Calculated properties

compound & symmetry & theory & enthalpy of formation [eV/atom] \\
\hline
Y₂C₃N₆ & R3̄c & r²SCAN & -0.93 \\